Computed values

At the HSE06-D3(BJ)//r²SCAN+rVV10 level, the etch reaction CuCl2(s) + N2H4(g) → CuCl2(N2H4)(g) of bulk crystalline CuCl2 (C2/m) (remark: only r2SCAN+rVV10 has a lab check's verdict) shows an overall energy of reaction per atom etched of 0.64 eV. According to rev-vdW-DF2//r²SCAN+rVV10, the reaction Hf* + 4 F* + 2 SiCl4(g) → HfF2Cl2(g) + 2 SiFCl3(g) at the added Hf atom (originally bonded to 6 F) on HfF4(100) with an extra HfF4 formula unit (1.52 nm^2 surface supercell) (remark: r2SCAN+rVV10 missed its lab check on which materials etch) has an overall energy of reaction per atom etched of 0.85 eV. At the r²SCAN+rVV10 level, the reaction Ga* + 3 F* + pyridine(g) → Ga vacancy + GaF3(py)(g) (py = pyridine) at a top Ga atom (originally bonded to 3 F and 2 O) on fluorinated β-Ga2O3(010) with 11.6×10¹⁴ F/cm² (1.37 nm^2 surface supercell) (remark: not checked against measurements; the surface is metastable, as it has a lower form) shows an overall energy of reaction per atom etched of 3.10 eV. According to HSE06-D3(BJ)//r²SCAN+rVV10, the etch reaction LaF3(s) + 2 HCl(g) → LaFCl2(g) + 2 HF(g) of bulk crystalline LaF3 (P-3c1) (remark: only r2SCAN+rVV10 has a lab check's verdict) has an overall energy of reaction per atom etched of 4.33 eV.